First-principles data

With MACE-MPA-0 (machine-learned potential), we obtain for a substitutional Br impurity at the Te site (next to 3 In, 2 Pb and 1 Th) in ThIn2PbTe4 [No. 10] (1 in 16) a ΔE_sub of -0.72 eV.
Calculations on a substitutional Co impurity at the Nb site in D022 niobium trialuminide [No. 139] (1 in 9) with DFT (PBEsol) yield a ΔE_sub of 1.58 eV.
Calculations on Bi substituting for Sb in Y2Sb [I4/mmm] (1 in 10) with DFT-LDA (remark: doubtful: it includes the strain energy of another functional's geometry) yield a ΔE_sub of 0.56 eV.
With DFT (PBEsol), we obtain for a substitutional Ta impurity at the Y site in orthorhombic lanthanum yttriate [No. 62] (1 in 8) a ΔE_sub of 4.16 eV.
Calculations on N substituting for S (site 2 of 2) in SeS [P212121] (1 in 16) with MACE-MPA-0 (machine-learned potential) (remark: doubtful: it includes the strain energy of another functional's geometry) yield a ΔE_sub of 2.00 eV.
Calculations on a substitutional Ca impurity at the In site in antiperovskite Ti3InN (1 in 8) with DFT-LDA (remark: doubtful: it includes the strain energy of another functional's geometry) yield a ΔE_sub of 2.85 eV.
Calculations on P substituting for Si (site 4 of 5) in Si4C [C2] (1 in 32) with r2SCAN+D4+SOC yield a ΔE_sub of 1.12 eV.
Calculations on a substitutional Pb impurity at the In site (site 1 of 5) in In5GaP4Sb2 [No. 6] (1 in 10) with r2SCAN meta-GGA yield a ΔE_sub of 1.42 eV.
Calculations on P substituting for O in BaAlBO3F2 [P-62c] (1 in 18) with HSE06 hybrid DFT yield a ΔE_sub of 7.71 eV.
With r2SCAN meta-GGA, we obtain for a substitutional Ni impurity at the Zn site (site 3 of 3) in Ca2Zn4AlGe3 [No. 115] (1 in 16) a ΔE_sub of -0.82 eV.
Calculations on a substitutional Al impurity at the Sn site (site 2 of 4) in Sn4GeSi7 [No. 1] (1 in 12) with HSE06 hybrid DFT yield a ΔE_sub of -0.14 eV.
Calculations on a substitutional Bi impurity at the Si site in CuInSiO4 [No. 74] (1 in 6) with SCAN+rVV10 (remark: doubtful: it includes the strain energy of another functional's geometry) yield a ΔE_sub of 4.78 eV.
Calculations on a substitutional Bi impurity at the Ge site in Cu2GeTe3 (copper germanium telluride) [No. 9] (1 in 6) with DFT (PBEsol) yield a ΔE_sub of 0.45 eV.
With HSE06 hybrid DFT, we obtain for a substitutional Hf impurity at the Ta site (site 3 of 3) in Ta5Mo4 [No. 164] (1 in 20) (remark: doubtful: it includes the strain energy of another functional's geometry) a ΔE_sub of 0.75 eV.
With PET-OMAD-S (machine-learned potential), we obtain for Si substituting for As (next to 6 Hf) in Hf3ZrBi2As2 [P3m1] (1 in 8) a ΔE_sub of 0.44 eV.
Calculations on a substitutional Pt impurity at the Rh site (site 2 of 2) in NbRh [No. 10] (1 in 12) with mBEEF (remark: doubtful: it includes the strain energy of another functional's geometry) yield a ΔE_sub of -0.66 eV.
Calculations on a substitutional W impurity at the Ge site in GeSe2 (germanium(IV) selenide) [No. 122] (1 in 10) with r2SCAN+D3(BJ) yield a ΔE_sub of 1.22 eV.
With DFT (PBEsol), we obtain for a substitutional P impurity at the Se site (next to 2 Bi, 1 La and 3 Li) in Li2LaBiSe4 [No. 10] (1 in 16) a ΔE_sub of 2.23 eV.
With r2SCAN+D4, we obtain for a substitutional Rb impurity at the Cs site (10-fold site) in CsPH [No. 1] (1 in 12) a ΔE_sub of 0.15 eV.
With DFT-LDA, we obtain for a substitutional Ge impurity at the N site in AgNCO [No. 11] (1 in 8) (remark: doubtful: it includes the strain energy of another functional's geometry) a ΔE_sub of 2.82 eV.
Calculations on a substitutional Co impurity at the Si site (site 5 of 13) in ordered Sn0.1875Si0.8125 [No. 8] (1 in 26) with MS2 (remark: doubtful: it includes the strain energy of another functional's geometry) yield a ΔE_sub of 1.99 eV.
With HSE06 hybrid DFT, we obtain for a substitutional B impurity at the Ge site (site 10 of 12) in ordered Sn0.25Ge0.75 [No. 8] (1 in 36) (remark: doubtful: it includes the strain energy of another functional's geometry) a ΔE_sub of 1.61 eV.
Calculations on a substitutional Sr impurity at the Ca site in CaPdF4 [No. 140] (1 in 4) with DFT (PBEsol) yield a ΔE_sub of -0.08 eV.
Calculations on a substitutional Zn impurity at the Na site in NaBeAs [No. 194] (1 in 8) with DFT (PBEsol) yield a ΔE_sub of 2.01 eV.
Calculations on a substitutional Au impurity at the Ir site in IrAg2CuAl4 [No. 156] (1 in 4) with r2SCAN meta-GGA yield a ΔE_sub of 1.02 eV.
Calculations on a substitutional Li impurity at the Cu site in Ir7Cu [No. 225] (1 in 4) with DFT (PBEsol) yield a ΔE_sub of -1.16 eV.
With HSE06 hybrid DFT, we obtain for a substitutional As impurity at the Si site in Sc3Si2 [No. 127] (1 in 12) a ΔE_sub of -1.09 eV.
Calculations on a substitutional Sr impurity at the Bi site (6-fold site) in pilsenite (Bi4Te3) (1 in 16) with HSE06 hybrid DFT yield a ΔE_sub of -2.97 eV.
With PET-OMat-S (machine-learned potential), we obtain for a substitutional Hg impurity at the In site in Au2CuIn [No. 119] (1 in 9) a ΔE_sub of 0.68 eV.
Calculations on a substitutional Mn impurity at the Ge site (site 2 of 3) in calcium metagermanate wollastonite [No. 2] (1 in 6) with DFT-LDA (remark: doubtful: it includes the strain energy of another functional's geometry) yield a ΔE_sub of 1.27 eV.
With r2SCAN meta-GGA, we obtain for a substitutional C impurity at the N site (site 1 of 3) in InAl5N3P3 [No. 156] (1 in 12) (remark: doubtful) a ΔE_sub of 1.56 eV.
Calculations on a substitutional Na impurity at the Ag site in Ag3SO4F [No. 215] (1 in 12) with r2SCAN+D4 yield a ΔE_sub of -3.46 eV.